DFT results

CrAl18Y9Ca3SiO48 (space group P1) by HSE06 hybrid DFT -> maximum absolute site-projected moment within Cr spheres 0.97 μ_B